DFT results

According to DFT-r2SCAN, olivine LiInGeO$_4$ has an average Li Bader charge of 0.91 e, an average In Bader charge of 2.02 e, an average Ge Bader charge of 2.40 e and an average O Bader charge of -1.33 e. At the r2SCAN+rVV10 level, FrTl3Cl8 [P-3m1] shows an average Fr Bader charge of 0.90 e, an average Tl Bader charge of 1.16 e and an average Cl Bader charge of -0.55 e. At the r2SCAN+rVV10 level, Y$_5$InTe$_4$ [I4/m] shows an average Y Bader charge of 1.65 e, an average In Bader charge of -2.08 e and an average Te Bader charge of -1.54 e. At the r2SCAN+rVV10 level, LiTlCd$_2$Br$_6$ [C2/c] shows an average Li Bader charge of 0.90 e, an average Tl Bader charge of 0.70 e, an average Cd Bader charge of 1.05 e and an average Br Bader charge of -0.62 e.